Computed values

Within a mean-field microkinetic model on optB88-vdW//rev-vdW-DF2 (worse than guessing on published processes), TiSi2 deposition by thermal ALD on (111)-oriented, silicon-terminated C54 TiSi2 exposed to Ti(N(CH3)2)4 and then Si3H8 in each cycle (doses: 10 Pa for 2 s then 100 Pa for 10 s, with 5 s purges) (remark: this model missed its lab check; growth from the precursor alone may be false; the model has no sink for the precursor's carbon, so any that stays limits growth; saturation is unsure, as dense layers rebuild the surface; no growth of TiSi2, with solid SiC favoured; that may be false, as this functional puts deposition too far uphill) is found to have a net Si atom uptake per ALD cycle at 100 °C of 0.00 atoms/nm² and a net Ti atom uptake per ALD cycle at 100 °C of 0.00 atoms/nm².
thermal ALD of WSi2 on Si-terminated tetragonal WSi2(112) from W(CO)6, then SiH2I2 (doses: 10 Pa for 2 s then 100 Pa for 10 s, with 5 s purges) was studied in a mean-field microkinetic model on RPBE//rev-vdW-DF2 (worse than guessing on published processes) (remark: this model missed its lab check; growth from the precursor alone may be false; the model has no sink for the precursor's carbon, so any that stays limits growth; saturation is unsure, as dense layers rebuild the surface; no growth of WSi2; that may be false, as this functional puts deposition too far uphill), where its net Si atom uptake per ALD cycle at 100 °C equals 0.00 atoms/nm², its net W atom uptake per ALD cycle at 100 °C equals 0.00 atoms/nm², its net Si atom uptake per ALD cycle at 200 °C equals 0.00 atoms/nm², its net W atom uptake per ALD cycle at 200 °C equals 0.00 atoms/nm², its net Si atom uptake per ALD cycle at 300 °C equals 0.00 atoms/nm² and its net W atom uptake per ALD cycle at 300 °C equals 0.00 atoms/nm².
Within a mean-field microkinetic model on rev-vdW-DF2 (worse than guessing on published processes), three-step thermal ALD of TaSi2 with TaI5, Si2Cl6 and H2 pulses, in that order, on Si-terminated TaSi2(10-12) (doses: 10 Pa for 2 s then 100 Pa for 10 s then 100 Pa for 10 s, with 5 s purges) (remark: this model missed its lab check; growth from the precursor alone may be false; no growth of TaSi2; that may be false, as this functional puts deposition too far uphill) is found to have a net Si atom uptake per ALD cycle at 100 °C of 0.00 atoms/nm² and a net Ta atom uptake per ALD cycle at 100 °C of 0.00 atoms/nm².